Q: What does r2SCAN+rVV10 give for CsLiZn2Te3 (space group P42/mmc)?
A: The mean refractive index change per unit pressure is 7.61 10⁻³ per GPa, the maximum acousto-optic figure of merit M2 for longitudinal waves is 24.68 10⁻¹⁵ s³/kg and the maximum Brillouin figure of merit n⁷p²/(ρv) is 499.4 10⁻⁹ m² s/kg.

Q: What does r2SCAN+rVV10 give for InS (space group Pbca)?
A: The mean refractive index change per unit pressure is 203.82 10⁻³ per GPa, the stress-optical constant C_max is 137.68 per TPa, the maximum acousto-optic figure of merit M2 for longitudinal waves is 1052.4 10⁻¹⁵ s³/kg and the maximum Brillouin figure of merit n⁷p²/(ρv) is 6150.9 10⁻⁹ m² s/kg.